DFT results

PBEsol (partly with r2SCAN force constants) + T-matrix and Boltzmann transport gives a copper dopant on a zinc site in wurtzite ZnO (q = +1, S = 2/2, n_def = 1×10²⁰ cm⁻³, without phonon–carrier scattering, orientational average) (remark: the same calculation in r2SCAN missed its lab check on dopants that give free carriers; the defect's scattering is probably a little low; leaves out scattering by the defect's spin or reorientation; the change in the bonds probably reaches beyond the atoms calculated; from a small supercell, whose images affect the defect strongly; sensitive to a small gap between the defect's levels) a κph at 300 K for a 20 nm phonon-boundary scattering length of 9.34 W/mK, a κph at 300 K for a 100 nm phonon-boundary scattering length of 17.3 W/mK and a κph at 300 K for a 1000 nm phonon-boundary scattering length of 27.1 W/mK. HSE06 (partly with r2SCAN force constants) + T-matrix and Boltzmann transport predicts that an aluminum dopant on a carbon site in 4H-SiC in P63mc (4H, hexagonal C site, q=+4, 1 unpaired e⁻, Al in a vacancy–interstitial-like position, 1·10²⁰ defects per cm³, free-carrier scattering neglected, orientation average) (remark: the same calculation in r2SCAN missed its lab check on dopants that give free carriers; the defect's scattering is probably a little low; leaves out scattering by the defect's spin or reorientation; rough, as its electronic state depends on the k-points) has a κph at 300 K for a 20 nm phonon-boundary scattering length of 20.9 W/mK, a κph at 300 K for a 100 nm phonon-boundary scattering length of 37.5 W/mK and a κph at 300 K for a 1000 nm phonon-boundary scattering length of 57.0 W/mK. PBEsol (partly with r2SCAN force constants) + T-matrix and Boltzmann transport predicts that a boron dopant on a nitrogen site in alpha-GaN (charge state -1, 1 unpaired electron, free-carrier scattering neglected, defect concentration 1×10²⁰ cm⁻³, directionally averaged) (remark: the same calculation in r2SCAN missed its lab check on dopants that give free carriers; leaves out scattering by the defect's spin or reorientation; the change in the bonds probably reaches beyond the atoms calculated; from a small supercell, whose images affect the defect strongly) has a phonon thermal conductivity at 300 K with the defect's mass mismatch but unchanged force constants of 224 W/mK. PBEsol (partly with r2SCAN force constants) + T-matrix and Boltzmann transport predicts that a hydrogen dopant on an arsenic site in zinc-blende InAs in F-43m (neutral, H relaxed off-center, resembling a vacancy-interstitial pair) (remark: the same calculation in r2SCAN missed its lab check; from a small supercell, whose images affect the defect strongly; the host's gap nearly or wholly closes in this functional; rough, as a distortion around the defect is nearly unstable) has a κ_lat(300 K) at a defect concentration of 1×10¹⁷ cm⁻³ of 20.7 W/mK, a lattice thermal conductivity (LTC) with 1 × 10^18 defects/cm^3 at T = 300 K of 20.1 W/mK, a phonon contribution to the thermal conductivity at 300 K with 1 × 10¹⁹ defects per cm³ of 16.2 W/mK, a lattice thermal conductivity at 300 K for a defect concentration of 1 × 10²⁰ cm⁻³ of 8.47 W/mK and a kL (300 K, defect conc. 1e21 cm⁻³) of 3.38 W/mK. r2SCAN + T-matrix and Boltzmann transport predicts that a palladium dopant on an aluminum site in wurtzite AlN in P63mc (defects of charge -3 at 1×10²⁰ cm⁻³, no scattering by free electrons or holes, mean over crystal directions) (remark: this method missed its lab check on dopants that give free carriers; the defect's scattering is probably a little low) has a κ_lat at 300 K with the defect modeled as a pure force-constant perturbation of 132 W/mK. PBEsol (partly with r2SCAN force constants) + T-matrix and Boltzmann transport predicts that a fluorine dopant on a tellurium site in zinc-blende ZnTe (1E20 defects/cm3 of charge +1, F relaxes away from the ideal site, phonon scattering by carriers not included) (remark: the same calculation in r2SCAN missed its lab check on dopants that give free carriers) has a phonon thermal conductivity at 300 K with the defect's mass mismatch but unchanged force constants of 17.3 W/mK. PBEsol (partly with r2SCAN force constants) + T-matrix and Boltzmann transport predicts that an arsenic dopant on an oxygen site in ZnInGaO4 (zinc indium gallium oxide) in R3m (ordered model, neutral defect with 1 unpaired electron, O site with 1 Ga and 3 Zn nearest neighbors, isotropic average) (remark: the same calculation in r2SCAN missed its lab check; leaves out scattering by the defect's spin or reorientation; the real, disordered material conducts heat much less well) has a κ_lat(300 K) at a defect concentration of 1×10¹⁷ cm⁻³ of 22.7 W/mK, a lattice thermal conductivity (LTC) with 1 × 10^18 defects/cm^3 at T = 300 K of 22.4 W/mK, a phonon contribution to the thermal conductivity at 300 K with 1 × 10¹⁹ defects per cm³ of 20.0 W/mK and a lattice thermal conductivity at 300 K for a defect concentration of 1 × 10²⁰ cm⁻³ of 13.2 W/mK. HSE06 (partly with r2SCAN force constants) + T-matrix and Boltzmann transport predicts that a chlorine dopant on a phosphorus site in zinc-blende InP in F-43m (neutral, off-site Cl, vacancy–interstitial-like, defect concentration 1×10²⁰ cm⁻³) (remark: the same calculation in r2SCAN missed its lab check; rough, as an atom is too loosely held to be harmonic) has a κph at 300 K for a 20 nm phonon-boundary scattering length of 3.09 W/mK, a κph at 300 K for a 100 nm phonon-boundary scattering length of 5.34 W/mK and a κph at 300 K for a 1000 nm phonon-boundary scattering length of 7.82 W/mK. r2SCAN + T-matrix and Boltzmann transport gives a carbon dopant on an aluminum site in alpha-Al2O3 (charge state -1, free-carrier scattering neglected, directionally averaged) (remark: this method missed its lab check on dopants that give free carriers; the defect's scattering is probably a little low) a κ_lat(300 K) at a defect concentration of 1×10¹⁷ cm⁻³ of 39.5 W/mK, a lattice thermal conductivity (LTC) with 1 × 10^18 defects/cm^3 at T = 300 K of 39.4 W/mK, a phonon contribution to the thermal conductivity at 300 K with 1 × 10¹⁹ defects per cm³ of 38.0 W/mK, a lattice thermal conductivity at 300 K for a defect concentration of 1 × 10²⁰ cm⁻³ of 30.1 W/mK and a kL (300 K, defect conc. 1e21 cm⁻³) of 15.9 W/mK. HSE06 (partly with r2SCAN force constants) + T-matrix and Boltzmann transport predicts that Cl on P's site in zinc-blende GaP in F-43m (neutral, Cl relaxed off the site, 1e20 defects/cm³) (remark: the same calculation in r2SCAN missed its lab check; rough, as an atom is too loosely held to be harmonic) has a κph at 300 K for a 20 nm phonon-boundary scattering length of 5.34 W/mK, a κph at 300 K for a 100 nm phonon-boundary scattering length of 9.15 W/mK and a κph at 300 K for a 1000 nm phonon-boundary scattering length of 13.1 W/mK. PBEsol (partly with r2SCAN force constants) + T-matrix and Boltzmann transport gives Be on Ga's site in β-Ga2O3 in C2/m (tetrahedral Ga site, charge +1, no free-carrier scattering, averaged over directions) (remark: the same calculation in r2SCAN missed its lab check on dopants that give free carriers; the defect's scattering is probably a little low) a κ_lat(300 K) at a defect concentration of 1×10¹⁷ cm⁻³ of 17.0 W/mK, a lattice thermal conductivity (LTC) with 1 × 10^18 defects/cm^3 at T = 300 K of 16.9 W/mK, a phonon contribution to the thermal conductivity at 300 K with 1 × 10¹⁹ defects per cm³ of 16.3 W/mK, a lattice thermal conductivity at 300 K for a defect concentration of 1 × 10²⁰ cm⁻³ of 13.0 W/mK and a kL (300 K, defect conc. 1e21 cm⁻³) of 6.63 W/mK. HSE06 (partly with r2SCAN force constants) + T-matrix and Boltzmann transport gives a cadmium dopant on a silicon site in β-Si3N4 (defects of charge -2 at 1×10²⁰ cm⁻³, no scattering by free electrons or holes, mean over crystal directions) (remark: the same calculation in r2SCAN missed its lab check on dopants that give free carriers; the defect's scattering is probably a little low; this method makes the pure crystal's conductivity far too high) a κph at 300 K for a 20 nm phonon-boundary scattering length of 15.7 W/mK, a κph at 300 K for a 100 nm phonon-boundary scattering length of 25.9 W/mK and a κph at 300 K for a 1000 nm phonon-boundary scattering length of 35.8 W/mK.